DFT results

Cd₂Sb₃I (C2/c), 121Sb Mössbauer parameters
functional: r²SCAN+rVV10
site-averaged isomer shift δ_IS (rel. to InSb): -0.67 mm/s

LaY2ScSb4 (P2/m), 121Sb Mössbauer spectrum
functional: r²SCAN+rVV10
site-averaged isomer shift δ_IS (rel. to InSb): 1.26 mm/s

BiSbAs (Cm), 121Sb Mössbauer parameters
functional: r²SCAN+rVV10
site-averaged isomer shift δ_IS (rel. to InSb): -2.52 mm/s

RhPt₃Sb₄ (P2/m), 121Sb Mössbauer parameters
functional: DFT (r2SCAN)
site-averaged isomer shift δ_IS (rel. to InSb): -0.03 mm/s

Sr2Cu4BiSb3 (P-4m2), 121Sb Mössbauer spectrum
functional: DFT (r2SCAN)
site-averaged isomer shift δ_IS (rel. to InSb): 0.82 mm/s

Rb₂Al₂Sb₃ (C2/m), 121Sb Mössbauer parameters
functional: r²SCAN+rVV10
site-averaged isomer shift δ_IS (rel. to InSb): 0.33 mm/s

SrSb3Te6 (P21/m), 121Sb Mössbauer spectrum
functional: r²SCAN+rVV10
site-averaged isomer shift δ_IS (rel. to InSb): -5.34 mm/s

InSb3Se6 (P21/m), 121Sb Mössbauer spectrum
functional: r²SCAN+rVV10
site-averaged isomer shift δ_IS (rel. to InSb): -5.64 mm/s

Ba₂Ag₁₂Sb₇ (P-3), 121Sb Mössbauer parameters
functional: DFT (r2SCAN)
site-averaged isomer shift δ_IS (rel. to InSb): -0.19 mm/s

Sc₆Sb₃TeSe₂ (C2/m), 121Sb Mössbauer parameters
functional: DFT (r2SCAN)
site-averaged isomer shift δ_IS (rel. to InSb): 1.50 mm/s

Sr₃Zn₂Sb₄ (C2/m), 121Sb Mössbauer parameters
functional: r²SCAN+rVV10
site-averaged isomer shift δ_IS (rel. to InSb): 0.71 mm/s

AgSbOS (P21), 121Sb Mössbauer spectrum
functional: DFT (r2SCAN)
site-averaged isomer shift δ_IS (rel. to InSb): -4.02 mm/s